| Crystal | Space group | Theory | Result | experiment |
|---|---|---|---|---|
| rock-salt lithium iodide | - | LDA (VWN) | calculated band-gap energy 4.06 eV | band gap 6.1 eV (NaCl structure) |
| AlGa$_3$In$_2$As$_3$P$_3$ | P1, No. 1 | GGA-PBE | formation energy -0.35 eV/atom | - |